Computed values

## ordered Mg0.4Cd0.6Se0.8Te0.2 (Cm, monoclinic)
GGA-PBEsol results
lattice parameter a: 7.498 Å
unit-cell parameter b: 4.337 Å
c: 17.86 Å
mass density: 4.789 g/cm^3
average nearest-neighbor distance ⟨dNN⟩: 2.627 Å
mean Cd–neighbor distance (4 nearest neighbors): 2.645 Å

## NbRu3 (0001) (P63/mmc, hexagonal), 8.7 Å thick layer
rMS-RPBEl results
work function: 4.33 eV

## Ga2O3 (010) (Pbcn, orthorhombic), 7.5 Å thick layer
TM results
electron affinity: 5.44 eV
measured: Ga2O3 (C2/m): electron affinity 4 eV

## Sr5AgZn4 (P4/mmm), (110) surface, 8.1 Å film
N12 results
density of states within about 0.2 eV of the Fermi energy: 0.873 states/eV per atom

## Cd3ZnS4 (P3m1), neutral S vacancy (site 2 of 8), 48-atom cell
GGA-PBEsol results
calculated widest gap in the density of states around EF: 1.310 eV
calculated energy gap between occupied and unoccupied states: 1.310 eV

## AcHO2 (100) (P21/m, monoclinic), 13.0 Å thick layer
r2SCAN+D3(BJ)-ATM results
calculated energy gap: 3.48 eV

## ZrTi5C6 (P-3m1, trigonal)
optB88-vdW results
density of states within about 0.4 eV of the Fermi energy: 0.166 states/eV per atom

## SrCu2Se2 (P-3m1), neutral Sr vacancy, 45-atom cell, from the pure elements
r2SCAN+SOC results
remark: doubtful: it includes the strain energy of another functional's geometry
formation enthalpy: 4.04 eV

## LaRhBN (001) (P4/nmm, tetragonal), 7.5 Å thick layer
PET-OMAD-S (machine-learned potential) results
surface energy: 0.63 J/m²

## ordered Mg0.5Hg0.5Se (P1, triclinic), lithium substituting for mercury (site 1 of 2), on 1 of 8 sublattice sites
HSE06 results
remark: doubtful: it includes the strain energy of another functional's geometry
substitution energy E_sub: -0.25 eV

## purple plague (AuAl2), magnesium substituting for aluminum, x_Mg = 12.5%
AM05 results
remark: doubtful
density of states within about 0.4 eV of the Fermi energy: 0.372 states/eV per atom

## Nb5Se4 (I4/m, tetragonal)
HISS results
density of states within about 0.4 eV of the Fermi energy: 0.387 states/eV per atom